First-principles data

MACE-MPA-0 (machine-learned potential) run on AlPO4 (aluminum orthophosphate) in I-4, No. 82 finished: lowest ω_opt(Γ) (< 0 if imaginary) = 106.6 cm⁻¹